Within PBEsol+U, Sr₂ZnNAs(1 0 0) surface (P2₁/m, no. 11) (6.5 Å thick film) (remark: doubtful: it includes the strain energy of another functional's geometry) is found to have a surface energy of 0.62 J/m².
Within SG4, Pd substituting for Ga in h-gallium telluride (1 out of 16) (remark: doubtful: it includes the strain energy of another functional's geometry) is found to have a substitution energy of 1.00 eV.
Within MACE-MPA-0 (machine-learned potential), V₄Ru₈Ga₃Si (Pmmm, no. 47) is found to have a formation energy of -0.43 eV per atom.
Within PBEsol, a neutral Sb-on-In antisite (site 5 of 6) in In6P4AsSb (P3m1) (36-atom cell) (remark: doubtful) is found to have a net spin moment of the cell of 0.129 μB and a largest spin moment on one atom of 0.023 μB.
Within r2SCAN, the (1 1 0) surface plane of manganese aluminum (MnAl) (Pm3̄m, no. 221) (10.3 Å thick film) is found to have a mean distance to the nearest neighbour of 2.608 Å, a distance between the film's outermost nuclei of 8.942 Å and a shortest distance between two atoms of 2.567 Å.
Sc substituting for Ni in CdI2-type nickel dioxide (1 out of 9) was studied in r²SCAN+D3(BJ), where its net spin moment of the cell equals 1 μB and its largest spin moment on one atom equals 0.114 μB.
The (100) surface of CdHg2Se2Te (Cmc21) (6.6 Å film) was studied in r2SCAN, where its electron affinity equals 4.01 eV.
Within PET-OMat-S (machine-learned potential), S substituting for Br (site 2 of 3) in K2TeBr6 (P21/c) (1 in 24) is found to have a substitution energy of 1.83 eV.
Sc substituting for Ti in TiTaCo3Cu (R3m) (1 in 4) was studied in BEEF-vdW, where its density of states within about 0.4 eV of the Fermi level equals 1.337 states/eV per atom.
A neutral vacancy on the Cu sublattice in YV₄Cu₃O₁₂ (Im3̄, no. 204) (pure-element reservoirs, 40-atom supercell) was studied in BEEF-vdW (remark: doubtful: it includes the strain energy of another functional's geometry), where its formation energy equals -0.20 eV.
Within HSE06, F substituting for C (next to 6 Zr) in HfZr₃Al₂C₂ (P3m1, no. 156) (1 out of 8) (remark: doubtful: it includes the strain energy of another functional's geometry) is found to have a substitution energy of -1.00 eV.
Within PBEsol+DMFT, the (001) surface of FePd3Au (C2/c) (6.7 Å film) is found to have a calculated band gap of 0.00 eV.
Within optPBE-vdW, Bi substituting for Sr in BaSr₂Sc₂O₆ (I4/mmm, no. 139) (1 out of 6) (remark: doubtful: it includes the strain energy of another functional's geometry) is found to have a substitution energy of 5.31 eV.
Mg₃Sc₉O₂ (P3̄m1, no. 164) was studied in r2SCAN, where its lattice constant a equals 6.397 Å and its lattice constant c equals 7.843 Å.
Within TM, Sn substituting for Sb (site 2 of 2) in MgSb4Te7 (P-3m1) (1 in 12) is found to have a calculated widest gap near the Fermi level of 0.320 eV and a calculated gap between filled and empty levels of 0.000 eV.
Within r2SCAN, CaFeCoC₂(1 0 0) surface (I4̄m2, no. 119) (8.5 Å thick film) is found to have a work function of 4.19 eV.
Sc2C (P-3m1) was studied in HSE06, where its density of states within about 0.4 eV of the Fermi level equals 0.551 states/eV per atom.
Within r²SCAN+SOC, Ge substituting for Sn (site 2 of 3) in Sn2Si3 (I-4m2) (1 in 12) is found to have a substitution energy of -0.22 eV.
Within PBEsol+DMFT, FeCo₅(0 1 0) surface (Cmmm, no. 65) (15.8 Å thick film) is found to have a largest lasting moment of a d shell in the paramagnet of 2.092 μB and a largest instantaneous moment of a d shell of 2.520 μB.
Within PET-OMat-S (machine-learned potential), Ga₃Al₂P₅(1 0 0) surface (C2, no. 5) (4.3 Å thick film) is found to have a surface energy of 1.23 J/m².
Within PBEsol, a (001) thin film of Fe₂Pd₆Ag (approximately 8 Å thick, indexed in the unit cell of the ordered structure) is found to have a density of states within about 0.2 eV of the Fermi level of 0.737 states/eV per atom, a spin polarisation near the Fermi level of -58.95 % and a largest spin moment on one atom of 3.393 μB.
Within PET-OMAD-S (machine-learned potential), a neutral N vacancy (site 2 of 7) in Y2Sc4InN7 (Imm2) (28-atom cell, from the pure elements) is found to have a formation energy of 2.27 eV.
O substituting for F (2-fold site) in Zn2SiF8 (C2/m) (1 in 24) was studied in r2SCAN (remark: doubtful: it includes the strain energy of another functional's geometry), where its substitution energy equals 3.61 eV.
Within PBEsol, Mo2WPt6Cu3 (Cmmm) is found to have a calculated band gap of 0.00 eV.
Within HSEsol, Zr4CN3 (P4/mmm) is found to have a density of states within about 0.2 eV of the Fermi level of 0.255 states/eV per atom.
Within PBEsol, Ni₃Cu(1 0 0) surface (Imm2, no. 44) (3.7 Å thick film) is found to have a density of states within about 0.2 eV of the Fermi level of 1.448 states/eV per atom and a largest spin moment on one atom of 0.746 μB.
Within PBEsol, the (110) surface of NbVMn2 (P4/mmm) (8.3 Å film) (remark: doubtful) is found to have a surface energy of 2.95 J/m².
Within r²SCAN+D3(BJ), HfSn3S4Se4 (Cm) is found to have a volume of 24.7 Å³ per atom.
Within HSE06, Pt substituting for Rh (next to 6 Lu and 3 Sn) in LuRhSn (P31m, no. 157) (1 out of 9) is found to have a density of states within about 0.4 eV of the Fermi level of 0.386 states/eV per atom.
Li substituting for Cd (site 1 of 3) in Cd₃Zn₅Se₄Te₄ (Cm, no. 8) (1 out of 9) was studied in PBEsol, where its calculated gap between filled and empty levels equals 0.000 eV.
Within LDA, La₄PSe₃ (I4/mmm, no. 139) is found to have a density of states within about 0.4 eV of the Fermi level of 0.441 states/eV per atom.
In substituting for Ru in B20 RuGe (1 out of 16) was studied in HSE06, where its calculated gap between filled and empty levels equals 0.000 eV.